Within r²SCAN, Sr₂Pd₄ZnGa₃ [P4̄m2, No. 115] is found to have an ε2^inter(3 eV) of 5.8 and an ε2^inter(5 eV) of 4.0.